First-principles data

| crystal | system | functional | remark | ΔE$_{onset}$ (O K-edge XAS, relative to the same atom without the defect) [eV] | defect-induced shift of the same atom's O K-edge absorption centroid [eV] |
|---|---|---|---|---|---|
| amorphous Ga-Zn oxide (Ga:Zn = 5:1) | O atom (neighbours Ga at 1.81 Å (which has 4 O), Ga at 1.90 Å (3 O), Zn at 1.96 Å (4 O); 3.1 Å from the defect) at an O vacancy (charge 0; the missing O was bonded to 3 Ga; nearest metals Ga at 1.5 Å, Ga at 1.5 Å, Ga at 2.4 Å, Ga at 2.9 Å and Ga at 3.3 Å) | LAK with a full core hole on r2SCAN geometries | such values missed their lab check; a learned potential made the glass | -0.49 | 0.09 |